First-principles data

Task: estimate the DFT-r2SCAN result for a neutral N vacancy (next to 4 Ti and 2 Zr) in CrTi2ZrN4 (P4/mmm) (32-atom cell, from the pure elements).
Answer: formation energy 3.14 eV